| crystal | case | functional | remark | barrier to permeation (highest point of the easiest path through the glass, relative to the free gas) [eV] | barrier to diffusion (highest point of the easiest path through the glass, relative to the lowest site) [eV] |
|---|---|---|---|---|---|
| densified a-SiO$_{2}$ | one HF molecule, at one supercell's bottleneck, ringed by 10 Si and 10 O atoms and centred 1.78 Å from the nearest atom of the empty host, with a closest H–O contact of 1.57 Å | r2SCAN on r2SCAN+rVV10 geometries | not checked against measurements; the glass is a bond-switching model | 0.72 | 1.03 |